DFT results

| compound | case | method | remark | result |
|---|---|---|---|---|
| hydrogen-terminated germanium (111) with one Ge-H bond per top-layer atom | etch step (*Ge)SiI3 + I2(g) → *GeI + SiI4(g) (I2 breaking the last Si-Ge back bond), supercell cross-section 1.25 nm² | RPBE//r2SCAN+rVV10 | not checked against measurements | adsorption energy before reaction (negative if bound) 0.15 eV; reaction energy (from the separated reactants to the separated products) -1.69 eV; reaction energy (from the separated reactants to the adsorbed products, before desorption) -1.45 eV; desorption energy of the gaseous product -0.24 eV |
| otherwise H-terminated Si(001)-(2×1) | reaction SiH3Cl(g) → SiH3* + Cl* (dissociative adsorption; SiH3 goes to the Ge atom and Cl to the Si atom) at neighbouring atoms of two dimers in one row (bare Si and bare Ge), periodic surface cell, 2.36 nm² | r2SCAN+rVV10 | not checked against measurements | adsorption energy before reaction (negative if bound) -0.46 eV; reaction energy (from the separated reactants to the product) -2.37 eV |
| bare monoclinic HfO2(-111) | etch step ClF3(g) → ClF (on 1 O) + 2 F (each on 1 Hf) (ClF3 breaking its Cl-F bond), 1.31 nm² cell | rev-vdW-DF2//r2SCAN+rVV10 | not checked against measurements | adsorption energy before reaction (negative if bound) -1.13 eV; reaction energy (from the separated reactants to the product) -3.45 eV |
| AlN(10-10) passivated with NH2 on Al and H on N, one on each top-layer atom | reaction N-AlMe(OiPr)* + NH3 → N-Al(NH2)(OiPr)* + CH4 (co-reactant's ligand exchange; following N-H* + AlMe2(OiPr) → N-AlMe(OiPr)* + CH4; the grafted Al is bonded to one N and one NH2 of the surface), periodic surface cell, 0.93 nm² | RPBE//r2SCAN+rVV10 | not checked against measurements | adsorption energy before reaction (negative if bound) -0.02 eV; reaction energy (from the separated reactants to the separated products) -0.82 eV; reaction energy (from the separated reactants to the separated products, at the best site found) -1.05 eV; reaction energy (from the separated reactants to the adsorbed products, before desorption) -0.68 eV; desorption energy of the gaseous product -0.14 eV |